First-principles data

crystal & system & method & remark & result \\
\hline
anatase cell of 8 TiO$_2$ units with 1 Ga and 1 Ta occupying Ti positions & lowest arrangement found, stress-free, space group P-42m, the ideal anatase cell's axes a ≤ b, single domain at 0 K and fixed strain & r²SCAN+rVV10 with PBEsol's Born charges and ε∞ & this method missed its lab check & b-axis relative permittivity between −1 and +1 MV/cm 46.6; change in polarization along b on applying 1 MV/cm 4.04 μC/cm²; energy-storage density W at E = 1 MV/cm (E ∥ b) 2.01 J/cm³ \\
rutile TiO2 with 1 In for Ti and 1 F for O in 8 formula units & lowest arrangement found, stress-free, space group Cm, the ideal rutile cell's axes a ≤ b, single domain at 0 K and fixed strain & r²SCAN+rVV10 with PBEsol's Born charges and ε∞ & this method missed its lab check; undoped rutile TiO2 comes out much too soft & b-axis relative permittivity between −1 and +1 MV/cm 131; induced polarisation along the b axis at 1 MV/cm, in the stiffer sense 11.23 μC/cm²; charged energy density for a b-axis field of 1 MV/cm with the dielectrically stiffer polarity 5.31 J/cm³; induced polarization along b at 1 MV/cm for the field polarity with the larger response 11.73 μC/cm²; energy stored per unit volume in a 1 MV/cm field along the softer of the ±b directions 5.41 J/cm³ \\
rutile TiO$_2$ with 2 Ti replaced by Y and 1 oxygen vacancy in a supercell of 8 formula units & lowest arrangement found, (110) film clamped to the lattice of IrO2, space group P1, the ideal rutile cell's axes a ≤ b, single domain at 0 K and fixed strain & DFT-LDA & the same calculation in r2SCAN+rVV10 missed its lab check; the rutile cell is partly reconstructed; functionals disagree on how polar it is; for one orientation of the dopants; the cell is polar, so this may be a frozen ferroelectric's response; undoped rutile TiO2 comes out much too soft & out-of-plane ε$_r$ between E = −1 and +1 MV/cm 17.1; change in out-of-plane polarization from 0 to 1 MV/cm 1.42 μC/cm²; energy density ∫E dP on charging to 1 MV/cm along the surface normal 0.71 J/cm³ \\
perovskite SrTiO3 & (001) film clamped to the lattice of CaRuO3, space group I4cm, pseudocubic axes a ≤ b, single domain at 0 K and fixed strain & DFT (PBEsol) & the same calculation in r2SCAN+rVV10 missed its lab check; the cell is polar, so this may be a frozen ferroelectric's response; omits the quantum motion that keeps real SrTiO3 non-polar & out-of-plane ε$_r$ between E = −1 and +1 MV/cm 53.5; through-thickness polarization induced by a 1 MV/cm field (polarity with the weaker response) 3.96 μC/cm²; electrostatic energy density stored at 1 MV/cm in the dielectrically stiffer direction along the film normal 1.92 J/cm³ \\